DFT results

| Crystal | Symmetry | Method | 400–700 nm absorption cross section per volume of a sphere in water in the small-particle limit [μm²/μm³] | 700–1350 nm absorption cross section per volume of a sphere in water in the small-particle limit [μm²/μm³] |
|---|---|---|---|---|
| HfTi4Se10 | P-3m1 | r2SCAN+rVV10 | 15 | 3.6 |
| trigonal BaCu2EuSb2 | P-3m1 | r2SCAN+rVV10 | 15 | 1.5 |
| BaSr2Ag2Sn2 | R-3m | r²SCAN | 16 | 2.3 |
| orthorhombic PdRhSr6 | Amm2 | r2SCAN+rVV10 | 37 | 8.0 |
| rhombohedral Li2PPt | R3m | r²SCAN | 22 | 3.4 |
| monoclinic Li7Sn3 | P21/m | r²SCAN | 11 | 7.0 |
| tetragonal NiPdPtRh | I-4m2 | r²SCAN | 11 | 2.5 |
| La2RhAgIn | P21/m | r²SCAN | 16 | 5.8 |
| orthorhombic Ge3La2 | Immm | r²SCAN | 13 | 3.6 |
| Pt3InO6 | Cmmm | r²SCAN | 10 | 3.2 |
| tetragonal BiGe2Ti5 | I4/mcm | r²SCAN | 15 | 6.2 |
| hexagonal Rh3Sb | P63/mmc | r²SCAN | 12 | 3.2 |
| triclinic Bi3In2Mg2 | P-1 | r2SCAN+rVV10 | 12 | 3.1 |
| tetragonal Cr2Ni9V | P4/mmm | r²SCAN | 8.9 | 3.1 |
| tetragonal Ca3GaSn12 | P4/mmm | r²SCAN | 7.7 | 1.4 |
| orthorhombic Au2RhZn2 | Cmmm | r²SCAN | 22 | 4.2 |